Simulation summary

At the evGW@r2SCAN level, HfGa2F8 (C2/m) shows a computed minimum direct band gap of 8.388 eV. At the optB86b-vdW level, TiCoNiAl (F-43m) (remark: doubtful) shows a max. atomic spin moment m_s of 0.469 μB. At the mBEEF level, Zr3HfSe2Te6 (P2/m) (remark: doubtful: it includes the strain energy of another functional's geometry) shows a formation energy of -1.06 eV per atom. At the DD-RSH-CAM level, potassium niobate (P4mm) (+2% biaxial strain in the (110) plane, other dimensions held) shows a computed minimum direct band gap of 4.662 eV.